Simulation summary

| Crystal | Space group | Case | Method | Lowest Γ-point phonon frequency excluding acoustic modes (imaginary reported as negative) [cm⁻¹] |
|---|---|---|---|---|
| rhombohedral ZnGeN$_2$ | #166 | +0.5% biaxial strain parallel to (10-10) | PBEsol | 77.43 |